First-principles data

ordered VS1.5Te0.5 [P3m1] by r²SCAN+rVV10 (remark: doubtful: it includes the strain energy of another functional's geometry) → formation energy -0.88 eV/atom